Simulation summary

| Formula | Space group | System | Functional | Remark | Mean electron effective mass [m_e] |
|---|---|---|---|---|---|
| Lu1 O6 Sc1 Y2 | I-42m, No. 121 | - | DFT (PBEsol) | - | 0.39 |
| Be1 S2 | Cccm, No. 66 | (001)-plane biaxial strain: +4.5%, cell clamped out of plane | DFT (PBEsol) | - | 0.27 |
| Ba6 Ge1 O10 Si1 | I-42m, No. 121 | under biaxial strain of +0.5% in the (110) plane | DFT (PBEsol) | - | 0.48 |
| Hf1 O10 Zr4 | R-3m, No. 166 | under 10 GPa pressure | r2SCAN meta-GGA | - | 0.88 |
| Cd1 S2 Sn1 | P-6m2, No. 187 | - | r²SCAN+rVV10 | - | 0.25 |
| Ga3 S1 Se2 | - | two-dimensional crystal | r²SCAN+D3(BJ) | doubtful | 0.22 |
| Al4 As2 P1 Sb1 | Pmm2, No. 25 | under biaxial strain of +3% in the (001) plane | DFT-LDA | - | 0.27 |
| Ge1 O2 | C2/c, No. 15 | - | PBEsol+D3(BJ) | - | 0.54 |